Simulation summary

At the RPBE level, hydrogen diffusion along the (11-23)[1-100] symmetric tilt grain boundary in hexagonal close-packed ruthenium (remark: the same calculation in r2SCAN missed its lab check) shows an E_seg relative to the most stable bulk Ru site (negative = bound) of -0.19 eV.